First-principles data

## V3Si4C7 (space group R3m), 7.5 GPa
r2SCAN results
calculated band gap Eg: 0.0 eV

## WC-type MoC
HSE06 results
calculated band gap Eg: 0.0 eV
experiment: MoC (NaCl type, Fm-3m): band gap = 0 eV (a metal, no gap)

## Cd2Hg4Se3S3 (space group P1), +1% biaxial strain in the (010) plane
r2SCAN results
remark: doubtful: the gap is so narrow that the bands may be crossed or inverted
calculated band gap Eg: 0.0 eV

## MoCu2 (space group I4/mmm)
HSEsol results
calculated band gap Eg: 0.0 eV